DFT results

r²SCAN+rVV10 predicts that polar orthorhombic (Pca21) HfO<sub>2</sub> with Sr on 6.25% of the cation sites and Mo on 6.25% of the cation sites (fully relaxed, single Hf<sub>28</sub>Sr<sub>2</sub>Mo<sub>2</sub>O<sub>64</sub> SQS) has an effective coordination number of O of 3.2 and a mean bond length of O of 2.113 Å. r²SCAN+rVV10 predicts that polar orthorhombic (Pca21) HfO<sub>2</sub> with Y on 12.5% of the cation sites and Mo on 6.25% of the cation sites (fully relaxed, single Hf<sub>26</sub>Y<sub>4</sub>Mo<sub>2</sub>O<sub>64</sub> SQS) has an effective coordination number of O of 3.2 and a mean bond length of O of 2.114 Å.